Computed values

*MoOCl4 → *MoOCl3 + *Cl on Mo(110) predosed with boron to 23.2 atoms nm⁻² (slab cell with a surface area of 1.12 nm²) was studied in r²SCAN+rVV10//rev-vdW-DF2 (remark: the same calculation in rev-vdW-DF2 missed its lab check on clean surfaces' barriers; it binds differently on the clean surface; the clean surface's value is doubtful), where its ΔΔE_TS (covered − clean, each vs. gas phase) equals 4.67 eV.
Within rev-vdW-DF2, the reaction RuCp2* → Ru(cyclo[CCHCHCHCH])(Cp)* + H* on Ru(0001) precovered with 3.8 NH per nm² (slab cell with a surface area of 1.59 nm²) (remark: this method missed its lab check on clean surfaces' barriers; it binds differently on the clean surface) is found to have a ΔΔE_TS (covered − clean, each vs. gas phase) of 0.54 eV.
the reaction Ir(acac)3* → Ir(acac)2* + acac* on Ir(111) precovered with 3.7 NH per nm² (1.61 nm² cell, acac: acetylacetonate) was studied in RPBE//rev-vdW-DF2 (remark: the search may have missed a lower arrangement of the layer; the clean surface was searched harder than the layer; it binds differently on the clean surface; the clean surface's value is doubtful), where its ΔΔE_TS (covered − clean, each vs. gas phase) equals 1.82 eV.
Within r²SCAN+rVV10//rev-vdW-DF2, the reaction H2* + Cl* → HCl* + H* on Rh(111) precovered with 7.0 Cl per nm² (1.01 nm² cell) (remark: the same calculation in rev-vdW-DF2 missed its lab check on clean surfaces' barriers; the slab's lower magnetic state isn't used; it binds differently on the clean surface; the clean surface's value is doubtful) is found to have a ΔΔE_TS (covered − clean, each vs. gas phase) of 0.92 eV.